| Crystal | Symmetry | System | Functional | Remark | Highest phonon wavenumber at q = 0 (without LO–TO splitting) [cm⁻¹] |
|---|---|---|---|---|---|
| LaAgOS | P3m1 | +1.6% biaxial strain in the (0001) plane | GGA-PBE | without LO-TO splitting | 255 |
| C4Sn3Zr | P-43m | [001] axis strained by +1.5%, remaining dimensions unchanged | GGA-PBEsol | without LO-TO splitting | 682 |